With TASK on r²SCAN geometries, we obtain for wurtzite CdSe (P63mc) with Al on 2.78% of the Cd sites (4.9×10²⁰ cm⁻³) (periodic array of neutral dopants, at the undoped r2SCAN+rVV10 lattice, no spin-orbit coupling) (remark: the same calculation in HSE06 missed its lab check) a computed carrier-induced bandgap shift at matched electron density (undoped host, uniform neutralising background) of -0.040 eV, an optical band gap widening (undoped host, same electron concentration, jellium background) of 1.070 eV, an electron optical effective mass (undoped host, same electron concentration, jellium background) of 0.339 m_e and an unscreened ω$_p$ of the jellium-compensated pristine host at equal electron concentration of 1.41 eV.
Calculations on the band of the Si-O stretch of OH bonded to Si (2 modes per cell) at the reacting site after the step Hf-O-H* + GaMe3 → Hf-O-GaMe2* + CH4 (earlier: HfCl4 binds at O-H and loses Cl as HCl, then H2O replaces the grafted group's Cl with OH, releasing HCl (three times)) on α-cristobalite SiO2(101) with 4.9 single silanols per nm² (1.6 nm² cell) with DFT (PBEsol) (remark: not checked against measurements; the product may have lower forms; rough, from few k-points) yield an integrated IR absorption intensity per cell, summed over both in-plane polarisations of 170 km/mol.
With r²SCAN+rVV10, we obtain for rock salt Zn0.67Mg0.33O with Ce on 2.08% of the cation sites and compensating vacancies on 2.08% of the cation sites (stress-free, one quasi-random Zn30Mg16CeO48 cell) (remark: the same calculation in HSE06 missed its lab check) a computed energy band gap (counting any defect levels) of 1.6 eV.
Calculations on an O atom (of a hydroxyl; neighbours Zn at 2.10 Å (which has 5 O), In at 2.21 Å (4 O), In at 2.30 Å (6 O); H at 0.968 Å; 0.97 Å from the defect) at interstitial H (charge -1; as a hydroxyl; nearest metals Zn at 2.4 Å, Zn at 2.7 Å, In at 2.7 Å, In at 2.9 Å and In at 2.9 Å) in amorphous 3:1:1 indium-gallium-zinc oxide with HSE06 ΔSCF on r²SCAN geometries (remark: a learned potential made the glass; metals trap two of the electrons, and in HSE06 such forms are almost never as stable as charge +1; includes a lasting rearrangement of the glass; without the cell's charged background, about 0.2 eV higher per unit of positive charge) yield a ΔE$_B$(O 1s) with respect to the pristine-film O average of 1.70 eV.
With DD-PBE0 on HSE06 geometries, we obtain for a complex of an interstitial hydrogen atom and a substitutional nitrogen impurity at the oxygen site in hexagonal lanthanum oxide (charge -1, spin 1/2, on the O site with 6 La at a mean 2.73 Å, about C3v symmetry, nucleus: La with 7 O at 2.30 to 2.78 Å, 4.6 Å from the atom with the most spin, mean of 3 alike) (remark: this charge is never the stable one) a net spin within the atom's Voronoi cell of 0.005 electrons.
Calculations on B replacing one Si atom near the interface of the Si$_4$O$_5$N$_2$/Si(001) stack after H addition (7.7 Å from interface 1 on the Si side) with TASK (remark: one site in one model; one charge is only metastable; the passivant doesn't stay bonded at the defect; the same calculation in HSE06 missed its lab check) yield an ε(-1/-2) − E$_{VBM}$, Si of 1.32 eV.
Calculations on the gas-phase dissociation MoO2Cl2(thf) → MoO2Cl2 + THF (thf: tetrahydrofuran) with ωB97M-V//ωB97X-D3(BJ) (remark: not checked against measurements) yield a bond dissociation energy (BDE) at 0 K of 0.59 eV.
With rev-vdW-DF2, we obtain for HI adsorbed on Mo(110) precovered with 4.5 N(CH3)2 per nm² (1.12 nm² cell) (remark: the layer rearranges into a higher form than its reference, and a lower one may exist) a d(I_ads–Mo_surf), shortest of 2.77 Å and an adsorbate I–H bond length of 1.77 Å.
With HSE06 hybrid DFT, we obtain for substitutional In on an Al site near the amorphous Al$_2$O$_3$/amorphous InGa$_3$Zn$_2$O$_8$ interface (0.0 Å deep in the a-InGa$_3$Zn$_2$O$_8$ layer measured from interface 2, bonded to 4 O) (remark: one site in one model; involves a charge at which the stack's own anions bond to each other; not converged with the cell's size; this method missed its lab check; includes rebonding) an offset ΔQ of the potential energy minima in the configuration coordinate diagram, +2/0 of 10.0 amu^½ Å.
With r2SCAN meta-GGA, we obtain for a Zn atom (bonded to 4 O; 3.83 Å from the defect) at interstitial H (charge -1; as H on metal; nearest metals In at 2.0 Å, In at 2.1 Å, In at 2.8 Å, In at 3.0 Å and Zn at 3.0 Å) in amorphous In-Zn mixed oxide with a molar In-to-Zn ratio of 2:1 (remark: not checked against measurements; a learned potential made the glass; usually not the lowest form at this charge; includes a lasting rearrangement of the glass; without the cell's charged background, about 0.2 eV higher per unit of positive charge; with the core hole its sign may differ) an initial-state chemical shift of the Zn 1s binding energy from its mean in the defect-free film of -0.04 eV and a Zn 1s binding energy shift in the initial-state approximation, relative to the same atom without the defect of -0.02 eV.
Calculations on Ga diffusion along the coincidence interface of Rh(111) with Ti-terminated TiN(111) (matched at 16:13 surface cells, rotated by 13.9°, TiN strained by -0.4% and -0.4%) with r2SCAN meta-GGA (remark: this method missed its lab check; an idealized interface; metastable, as the host can rebuild around the defect) yield an energy of the Ga–vacancy complex on Rh sites above the most stable Ga configuration there of 1.36 eV.
Calculations on a substitutional chlorine impurity at the tellurium site in cubic cadmium telluride (lowest formation energy configuration for each q) with HSE06 hybrid DFT (remark: not checked against measurements) yield an elastic dipole P at charge +1, Fermi level at the valence band maximum, with P$_{ij}$ = P δ$_{ij}$ (positive for expansion of the host) of 0.1 eV.